Simulation summary

We ran r2SCAN with HSE06 band edges on an Au dopant on an In site in GaInO4Zn in R3m (remark: spin-orbit coupling matters here, and is left out; less sure for a partly filled d or f shell; the host's gap may be too narrow) and found that its (2+/+) level relative to the valence band maximum is 1.31 eV, its (2+/+) level's depth below the conduction band minimum is 1.71 eV, its (+/0) level relative to the valence band maximum is 1.72 eV, its (+/0) level's depth below the conduction band minimum is 1.31 eV, its (0/−) level relative to the valence band maximum is 2.81 eV and its (0/−) level's depth below the conduction band minimum is 0.21 eV.
When a complex of interstitial H and a Sn dopant on a Si site in alpha-quartz O2Si in P3_221 (charge 0, spin 1/2, about C1 symmetry, nucleus: Si with 4 O at 1.59 to 1.62 Å, 3.3 Å from the atom with the most spin) is calculated with DFT-HSE06 (remark: the isotropic part lacks core polarization), the Fermi-contact hyperfine coupling a for silicon-29 is -9.70 MHz and the A_dip(²⁹Si) (A∥ = A_iso + 2A_dip) is -1.52 MHz.